DFT results

Cr solute in MoC (P-6m2) (chemical potentials bounded by the elemental phases or spontaneous vacancy formation, competing compounds not considered) was studied in r2SCAN meta-GGA (remark: this method missed its lab check), where its equilibrium Ea for Mo-vacancy-assisted diffusion from the ground-state site, Mo-rich equals 8.87 eV and its Q (V_Mo mechanism, equilibrium, C-rich, from the most stable site) equals 8.45 eV.